First-principles data

Si4O5N2 on Si(001), Si atom (bonded to 1 O at 1.63 Å, 2 N at 1.71 to 1.72 Å and 1 Si at 2.42 Å; 1.4 Å from the defect's centre; 1.0 Å into the amorphous Si4O5N2 from the interface) at an N vacancy (charge 0; spin moment 1 μB; 0.4 Å into the amorphous Si4O5N2 from the interface) in a stack / r2SCAN ΔSCF on HSE06 geometries (remark: atoms' shifts narrowly missed their lab check; one small model of the interface; the mean of any spin-split line; the frozen core made Si's shifts 12% too large in test molecules) / Si 2p core-level shift (CLS) referenced to the same atom in the defect-free cell -0.30 eV
commensurately grown Si0.5Ge0.5 on the (001) surface of silicon, Si atom (bonded to 3 Si at 2.34 to 2.35 Å and 1 Ge at 2.38 Å; 4.6 Å from the defect's centre; 7.7 Å into the Si0.5Ge0.5 from the other interface) at interstitial H (charge -1; 7.9 Å into the Si0.5Ge0.5 from the interface) in a stack / PBEsol ΔSCF on HSE06 geometries (remark: atoms' shifts narrowly missed their lab check; one small model of the interface; the frozen core made Si's shifts 12% too large in test molecules) / Si 2p CLS vs. the mean BE in the defect-free Si0.5Ge0.5 interior -0.24 eV / initial-state Si 2p CLS vs. the mean line of the defect-free Si0.5Ge0.5 interior -0.26 eV / Si 2p CLS, final-state term (zero at the mean line inside defect-free Si0.5Ge0.5) 0.02 eV
SiO2/Si0.5Ge0.5(001) system with the in-plane lattice parameter fixed to that of Si, Si atom (bonded to 1 H at 1.67 Å, 1 O at 1.70 Å, 2 Si at 2.31 to 2.32 Å and 1 Ge at 2.36 Å; bonded to the added H; 2.5 Å into the Si0.5Ge0.5 from the interface) at interstitial H (charge -1; 3.3 Å into the Si0.5Ge0.5 from the interface) in a stack / HSE06 ΔSCF (remark: atoms' shifts narrowly missed their lab check; one small model of the interface; the alloy is an ordered stand-in; the frozen core made Si's shifts 12% too large in test molecules) / Si 2p core-level shift (CLS) referenced to the same atom in the defect-free cell -1.00 eV
ZrO2/SiO2/Si(001), Si atom (bonded to 1 O at 1.65 Å and 3 Si at 2.38 to 2.49 Å; 1.3 Å from the defect's centre; 0.4 Å into the Si from the Si/SiO2 interface at the channel's upper face) at an O vacancy (charge 0; 0.1 Å into the amorphous SiO2 from the Si/SiO2 interface at the channel's upper face) in a stack / r2SCAN ΔSCF on HSE06 geometries (remark: atoms' shifts narrowly missed their lab check; one small model of the interface; the frozen core made Si's shifts 12% too large in test molecules) / silicon 2p core-electron binding energy relative to its average inside the Si with the defect absent 1.19 eV